Calculated properties

compound  space group  system  method  remark  log₁₀ solubility of C (C/host atomic ratio) at 800 °C
Ti  P63/mmc  bound vacancy–carbon pair, equilibrium vacancies, 1 bar CH4 + 1 bar H2, compound formation excluded  r2SCAN  not checked against measurements; a site further from the vacancy may bind it more; beyond the dilute limit, so only a formal value  -0.1